Within DFT (r2SCAN), a neutral La vacancy in LaRh3B2 (P6/mmm) (36-atom cell) is found to have an average outward displacement of the defect's nearest neighbors of -0.038 Å and a maximum host-atom displacement Δr_max of 0.512 Å.
Within DFT-PBE, a neutral As-on-Ga antisite (site 1 of 3) in Ga3AlAs4 (P1) (32-atom cell) is found to have an average outward displacement of the defect's nearest neighbors of 0.118 Å and a maximum host-atom displacement Δr_max of 0.149 Å.